HISS run on interstitial H in amorphous In-Zn-O with an In/Zn atomic ratio of 5/1, model 7 (174 atoms/cell), Fermi level at EC, reservoir ½H2 (remark: a learned potential made the glass; not checked against measurements) finished: formation energy at the most stable site (charge +1) = -1.38 eV, formation energy at the most stable site (charge -1, counting only the hydride at -1) = 0.57 eV, formation energy at the most stable site (charge -1, as a hydroxyl beside two trapped electrons) = 0.81 eV
DFT-HSE06 run on H at an interstitial site in amorphous In-Ga-Zn oxide (In:Ga:Zn = 5:1:6 at. ratio), model 6 (162 atoms/cell), Fermi level at EC, reservoir ½H2 (remark: a learned potential made the glass; not checked against measurements) finished: formation energy at the most stable site (charge +1) = -0.93 eV, formation energy at the most stable site (charge -1, counting only the hydride at -1) = 0.85 eV
HSE06 (relaxed in HSE06) run on oxygen vacancy in amorphous In–Ga–Zn–O (In:Ga:Zn = 3:2:1), model 1 (174 atoms/cell), Fermi level at EC, reservoir ½O2 (remark: a learned potential made the glass; not checked against measurements) finished: formation energy at the most stable site (charge +2) = 2.14 eV, formation energy at the most stable site (charge 0) = 2.34 eV
DD-PBE0 run on interstitial H in amorphous In-Ga-O with an In/Ga atomic ratio of 3/1, averaged over samples, EF at the CBM, relative to ½H2 (remark: a learned potential made the glass; not checked against measurements) finished: formation energy at the most stable site (charge +1) = -1.03 eV, formation energy at the most stable site (charge -1, counting only the hydride at -1) = 0.70 eV
HSE06 (relaxed in HSE06) run on H at an interstitial site in amorphous In-Ga-Zn oxide (In:Ga:Zn = 4:1:1 at. ratio), model 4 (174 atoms/cell), Fermi level at EC, reservoir ½H2 (remark: a learned potential made the glass; not checked against measurements; includes a lasting rearrangement of the glass) finished: formation energy at the most stable site (charge -1, as a hydroxyl beside two trapped electrons) = 0.14 eV
DFT-r2SCAN run on interstitial H in amorphous In-Zn-O with an In/Zn atomic ratio of 1/2, model 3 (156 atoms/cell), Fermi level at EC, reservoir ½H2 (remark: a learned potential made the glass; not checked against measurements) finished: formation energy at the most stable site (charge +1) = -1.56 eV, formation energy at the most stable site (charge -1, counting only the hydride at -1) = 0.91 eV
DFT-HSE06 run on interstitial H in amorphous Ga-Zn-O with an Ga/Zn atomic ratio of 1/2, model 2 (156 atoms/cell), Fermi level at EC, reservoir ½H2 (remark: a learned potential made the glass; not checked against measurements) finished: formation energy at the most stable site (charge +1) = -1.06 eV, formation energy at the most stable site (charge -1, counting only the hydride at -1) = 0.52 eV
HSE06 (relaxed in HSE06) run on V_O defect in amorphous In-Ga oxide, In/Ga = 2/1, averaged over samples, EF at the CBM, relative to ½O2 (remark: a learned potential made the glass; not checked against measurements) finished: formation energy at the most stable site (charge +2) = 1.40 eV, formation energy at the most stable site (charge 0) = 2.34 eV